RuIr (space group P-3m1, trigonal)
functional: DFT (PBEsol)
room-temperature resistivity: 8.1 micro-ohm cm

B1 ZrN, -0.75% biaxial strain in the (001) plane
functional: DFT (PBEsol)
room-temperature resistivity: 10.7 micro-ohm cm
expt.: unstrained ZrN (rock-salt, Fm-3m): resistivity 13.6 μΩ cm (bulk, approximate)

rock-salt YS (space group Fm-3m, cubic)
functional: DFT (PBEsol)
remark: doubtful
room-temperature resistivity: 19.5 micro-ohm cm